DFT results

We ran r2SCAN+SOC on Ni3In2Au (P6/mmm, no. 191) and found that its N(E) within ~0.2 eV of EF is 0.784 states/eV per atom.